According to r2SCAN ΔSCF on r2SCAN+rVV10 geometries, a C atom (in C9H21O3Ti; bonded to 3 H and C; one of 6 alike) of the adsorbed product of the step O-H* + Ti(OiPr)4 → O-Ti(OiPr)3* + iPrOH on a-HfO2 functionalized with OH at 6.7 groups/nm² (coverage 0.84 per nm²) (remark: its lab check passed, but had no case like this; one small patch, and a learned potential made the glass; the product may have lower forms) has a C 1s core-level binding energy (CLBE, from the surface's pre-adsorption vacuum level, aligned to one measured peak) of 289.44 eV.
At the PBEsol ΔSCF on r2SCAN+rVV10 geometries level, a C atom (in C14H20HfO; bonded to 3 C, and to Mo of the surface) of reacted Hf(MeCp)2Me(OMe) (rearranged) on adsorbate-free Mo(110) (coverage 0.65 per nm²) (remark: its lab check passed, but had no case like this; other products may be lower) shows a C 1s binding energy (referenced to the Fermi level, calibrated to one measured line) of 284.12 eV.
At the PBEsol ΔSCF on r2SCAN+rVV10 geometries level, a C atom (bonded to H and 2 C; C-C 1.41 to 1.42 Å) of intact adsorbed Pt(MeCp)Me3 on amorphous InGaZnO4 with 6.9 OH per nm² (coverage 0.86 per nm²) (remark: its lab check passed, but had no case like this; one small patch, and a learned potential made the glass; the surface is metastable, as it has a lower form; partly dissociated, with a bond stretched by over 18%; a bond of the surface opens) shows a C 1s core-level binding energy (CLBE, from the surface's pre-adsorption vacuum level, aligned to one measured peak) of 288.91 eV.
At the r2SCAN ΔSCF on r2SCAN+rVV10 geometries level, a C atom (bonded to H and 3 C; one of 3 alike) of intact adsorbed Al(iBu)3 on hydroxylated α-Al2O3(0001), with 15.3 bridging OH per nm² (coverage 0.73 per nm²) (remark: its lab check passed, but had no case like this) shows a C 1s core-level binding energy (CLBE, from the surface's pre-adsorption vacuum level, aligned to one measured peak) of 288.68 eV.